Calculated properties

Task: estimate the DFT-HSE06 result for the (Sc_Hf + Nb_Hf) complex in monoclinic HfO2 (ground-state configuration in each charge state) (remark: the supercell may bias an open shell's anisotropy; not checked against measurements).
Answer: formation energy shift per percent of tensile biaxial (001) strain, q = +1, at EF = EV 77 meV/% and slope of defect formation energy vs. tensile strain, uniaxial stress along [100], charge +1, Fermi level at the valence band edge 24 meV/%

Task: estimate the DFT-HSE06 result for the (Mg_Zr + F_O) complex in m-ZrO2 (charge 0, spin 1/2, on the O site with 3 Zr at a mean 2.09 Å, about C1 symmetry, nucleus: Zr with 7 O at 2.03 to 2.26 Å, 2.2 Å from the atom with the most spin) (remark: this charge is never the stable one; the isotropic part is numerically unsure by about 3 MHz; the isotropic part lacks core polarization).
Answer: zirconium-91 principal hyperfine coupling (smallest in magnitude) 10.5 MHz, ⁹¹Zr principal hyperfine coupling constant of intermediate magnitude 10.9 MHz and largest-magnitude principal value of the ⁹¹Zr hyperfine tensor 12.6 MHz

Q: What does ωB97M-V//ωB97X-D3(BJ) give for the gas-phase dissociation InCl2(hfac)⁺ → InCl(hfac) + Cl⁺ (hfac: hexafluoroacetylacetonato) (remark: not checked against measurements)?
A: The reaction energy for dissociation at 0 K is 7.06 eV.

Task: estimate the HSE06 on r²SCAN geometries result for an O atom (bonded to 4 Zn; 3.45 Å from the defect) at an O vacancy (charge +2; the missing O was bonded to 1 In and 3 Zn; nearest metals Zn at 2.0 Å, Zn at 2.2 Å, Zn at 2.5 Å, In at 2.6 Å and In at 3.3 Å) in amorphous indium-zinc oxide (1:5 In:Zn) (remark: such values missed their lab check; a learned potential made the glass).
Answer: C_Q (e²qQ/h) of ¹⁷O -1.35 MHz